First-principles data

matlockite-type SrFCl(100) surface (P4/nmm) (slab thickness = 6.2 Å) was studied in GGA-PBE, where its electron affinity equals 1.81 eV.

Experiment gives SiO2 (phase not stated) an electron affinity of 0.9 eV. The (0001) surface of α-quartz SiO2 (P3221) (5.5 Å film) was studied in PBE+D3(BJ), where its electron affinity equals 4.98 eV.

Al4C2Si(11-20) surface (R-3m) (slab thickness = 3.6 Å) was studied in r²SCAN, where its electron affinity equals 3.61 eV.

An isolated sheet of molybdenum disulfide was studied in r²SCAN, where its electron affinity equals 4.35 eV.